First-principles data

crystal, case, theory, remark, isotropic hyperfine parameter a for ²⁷Al [MHz], ²⁷Al anisotropic hyperfine constant b (A∥ = a + 2b) [MHz]
wurtzite aluminum nitride, "Ca_{Al}–V_{N} pair, charge +1, spin 1/2, about Cs symmetry, nucleus: Al with 3 N at 1.82 to 1.85 Å, with the most spin, mean of 2 alike", DD-PBE0 on HSE06 geometries, the isotropic part lacks core polarization, 83.7, 16.2